Simulation summary

When tetrakis(dimethylamido)hafnium adsorbed on a full inhibitor layer of acetic acid (bound by AcOH + OH* → C2H3O2* + H2O; 3.4 per nm²) on a-SiO2 (4.1 OH/nm²) (surface cell area 1.45 nm², p = 10 Pa) is calculated with transition-state theory on r2SCAN+rVV10 (remark: not checked against measurements; one patch of a glass that a learned potential made; the slab has a lower form; with estimated vibrations), the log10(equilibrium coverage) of the molecularly adsorbed species at 250 °C, as a fraction of sites and with reactions neglected is -8.9.